Q: What does MACE-MPA-0 (machine-learned potential) give for HgGaO2 (#99) (remark: doubtful: it includes the strain energy of another functional's geometry)?
A: The energy of formation is -0.74 eV per atom.

Q: What does EAM (force field) give for B2 AuMg (Pm-3m) (+3.6% uniaxial strain along [001], other dimensions held)?
A: The energy relative to the unstrained cell is 6.161 meV/atom and the uniaxial stress, positive in tension is 2.762 GPa.

Q: What does GGA-PBEsol give for Pb6Sn2Se3Te5 (#38) (-0.5% (001) biaxial strain)?
A: The energy relative to the unstrained cell is 0.696 meV/atom and the mean in-plane stress, positive in tension is -0.705 GPa.

Task: estimate the LAK result for MnNi3F8 (#10) (-2.4% (001) biaxial strain).
Answer: net moment 0.25 μB per atom

Q: What does LDA give for Ba2CuSe3 (#174) (remark: doubtful: the average over energy may be far from the value at the Fermi level itself, and can even change the other way)?
A: The density of states within about 0.2 eV of the Fermi level is 0.965 states/eV per atom.

Q: What does GGA-PBEsol give for VGeGa (Fdd2) (on the lattice of VGeSi)?
A: The mean distance to the nearest neighbour is 2.504 Å and the mean distance from the Ga site to its 10 nearest neighbours is 2.622 Å.

Q: What does GGA-PBE give for Al3AsSb2 (#156) (-3% (11-20) biaxial strain)?
A: The lowest optical phonon at the zone centre (negative if imaginary) is 41.58 cm⁻¹.

Q: What does PBE+D3(BJ) give for TiMoSe4 (P-6m2) (+0.75% uniaxial strain along [0001])?
A: The lattice constant a is 3.353 Å, the lattice constant c is 12.60 Å, the density is 6.223 g/cm³, the mean distance to the nearest neighbour is 2.540 Å, the shortest distance from Mo to its first shell of neighbours is 2.542 Å and the longest distance from Mo to its first shell of neighbours is 2.542 Å.